Computed values

Calculations on GaIn2La3(10-10) surface (space group P-3m1) (slab thickness = 4.7 Å) with PBEsol yield a density of states within about 0.2 eV of the Fermi energy of 1.135 states/eV per atom.
Calculations on C2NTi9Zn3 (space group P-3m1) with HSE06 yield a calculated E_g of 0.00 eV.
With r2SCAN, we obtain for AuLaSSrTe2(010) surface (space group Cmcm) (slab thickness = 21.6 Å) a calculated E_g of 1.04 eV.
With PBEsol, we obtain for ordered Cd0.8Zn0.2Te(100) surface (space group I-4) (slab thickness = 20.2 Å) a γ_surf of 0.51 J/m2.
Calculations on GeNi5 (space group Cmmm) with MACE-MPA-0 (machine-learned potential) yield a volume per atom of 11.2 Å^3/atom.
Calculations on Ni substituting for Fe (next to 4 Fe and 4 Ge) in Fe3Ge (space group Fm-3m) (1 in 24) with PBEsol yield a substitution energy of -0.11 eV.
Calculations on the (11-20) surface of Mg2SeTe (space group P3m1) (13.2 Å film) with HISS yield an IP of 6.66 eV.
Calculations on Pt4Ta3(110) surface (space group I4/mmm) (slab thickness = 7.1 Å) with optPBE-vdW yield a density of states within about 0.2 eV of the Fermi energy of 0.625 states/eV per atom.
With HSE06+D3, we obtain for I2OTa (space group C2/m) a calculated E_g of 1.72 eV.
With EAM (force field), we obtain for Co2NiPd(11-20) surface (space group P-6m2) (slab thickness = 5.1 Å) a γ_surf of 1.94 J/m2.
Calculations on a neutral Cd-on-Pb antisite (site 4 of 4) in Pb4CdSe2Te3 (space group Cm) (30-atom cell) with r2SCAN yield a calculated largest E_g near the Fermi energy of 0.919 eV and a calculated energy separation between the highest filled and lowest empty states of 0.919 eV.
With r2SCAN, we obtain for CaLiSn(11-20) surface (space group P-6m2) (slab thickness = 7.3 Å) a WF of 3.47 eV.